DFT results

monoclinic Sr3Zr4SnAs8O32(20-1) surface [Cm]
functional: r²SCAN
E_surf: 0.44 J/m^2

triclinic Nb2YO5N(013) surface [P1]
functional: r²SCAN
E_surf: 1.33 J/m^2